monoclinic HfO2, fluorine-magnesium pair (FO–MgHf), charge 0, spin 1/2, on the O site with 3 Hf at a mean 2.08 Å, about C1 symmetry, nucleus: Hf with 7 O at 2.04 to 2.23 Å, 2.23 Å from the atom with the most spin / r²SCAN on HSE06 geometries (remark: this charge is never the stable one; the isotropic part lacks core polarization) / isotropic hyperfine coupling constant of ¹⁷⁷Hf -16.8 MHz / axial part (A∥ − A_iso)/2 of the ¹⁷⁷Hf hyperfine tensor -0.48 MHz